Simulation summary

1. LaZnGa3, slab cut parallel to the (100) plane, ~9 Å thick: MVS (remark: doubtful) density of states within about 0.2 eV of the Fermi energy 0.380 states/eV per atom
2. (010)-oriented orthorhombic Ca2PF surface (Pmmn, No. 59), 4.2 Å thick film: TASK computed VBM–CBM gap 1.43 eV
3. rhombohedral KInO2 (R-3m, No. 166), Si on the In site (Si_In), 1/7 substitution: HSE computed largest energy gap near the Fermi level 3.268 eV, computed electronic gap between occupied and empty levels 0.000 eV
4. Sc3Se, (001) film, about 8 Å thick, with Al for the outermost Sc: HSE E_vac − EF 3.93 eV
5. tetragonal ordered Zr0.5Ti0.5O2 (P-421m, No. 113): GGA-PBEsol mean atomic volume 11.5 Å^3/atom
6. Hf5Ge3 (P63/mcm), Ti substituting for Hf (8-fold site), 10% Ti: r²SCAN density of states within about 0.4 eV of the Fermi energy 0.473 states/eV per atom
7. (001)-oriented tetragonal ScAu4 surface (I4/m, No. 87), 6.0 Å thick film: HSE E_vac − EF 4.24 eV
8. tetragonal Sc4AgCu (P4/mmm, No. 123), Cd on the Cu site (Cd_Cu), 1/4 substitution: GGA-PBEsol density of states within about 0.4 eV of the Fermi energy 1.317 states/eV per atom, DOS spin polarization near EF 5.75 %, maximum site-projected spin moment 0.312 Bohr magnetons
9. (101)-oriented tetragonal RuAl8 surface (I4/mmm, No. 139), 14.2 Å thick film: GGA-PBEsol surface energy per unit area 1.24 J/m²
10. Ag2ZnIn2S5 (Cm): GGA-PBEsol bulk elastic modulus 65 GPa
11. Ag2GaBS4 (C2): HSE unit-cell parameter a 7.937 Å, lattice constant b 9.567 Å, cell parameter along the c axis 5.612 Å, crystallographic density Dx 4.679 g/cm3, nearest-neighbor distance averaged over all atoms 2.137 Å, average distance d_avg from Ga to the 4 nearest atoms 2.296 Å
12. (110)-oriented orthorhombic BaIrIn2 surface (Cmcm, No. 63), 12.3 Å thick film: HSE (remark: doubtful) density of states within about 0.2 eV of the Fermi energy 0.595 states/eV per atom